Calculated properties

[r2SCAN] C1 Hf2 N4 Zr3 (space group R-3m), (0001) in-plane biaxial strain of +0.5%: lattice strain perpendicular to the (0001) planes = -0.384 %
[PBEsol] MgBi2TiO6 (space group R-3), -3% biaxial strain in the (0001) plane: lattice strain perpendicular to the (0001) planes = 1.746 %
[LDA] TmAgGe (space group P-62m), -4.5% biaxial strain in the (0001) plane: lattice strain perpendicular to the (0001) planes = 4.436 %
[PBEsol] SnZrO3 (space group R3m), -0.5% biaxial strain in the (0001) plane: lattice strain perpendicular to the (0001) planes = 0.557 %
[PBEsol] Co3 Sn2 (space group R-3m), (0001) in-plane biaxial strain of +1.5%: lattice strain perpendicular to the (0001) planes = -0.902 %
[PBE+D3(BJ)] Ga2 In2 S3 Se1 (space group P3m1), (0001) in-plane biaxial strain of +1%: lattice strain perpendicular to the (0001) planes = -0.582 %
[PBE] Li2 Nb1 Ni3 O8 (space group P63mc), (0001) in-plane biaxial strain of -3%: lattice strain perpendicular to the (0001) planes = 2.650 %
[rev-vdW-DF2] h-boron nitride (space group P63/mmc), (0001) in-plane biaxial strain of +1%: lattice strain perpendicular to the (0001) planes = 0.168 %
[PBE] Cd6 S3 Se2 Te1 (space group P3m1), (0001) in-plane biaxial strain of +1.5%: lattice strain perpendicular to the (0001) planes = -1.305 %
[r2SCAN] delafossite CuTaN2 (space group R-3m), -1.2% biaxial strain in the (0001) plane: lattice strain perpendicular to the (0001) planes = 0.606 %
[PBE] shandite Co3Sn2S2, (0001) in-plane biaxial strain of +0.5%: lattice strain perpendicular to the (0001) planes = -0.295 %
[PBE] Al1 Bi2 Fe1 O6 (space group R3), (0001) in-plane biaxial strain of -0.75%: lattice strain perpendicular to the (0001) planes = 0.411 %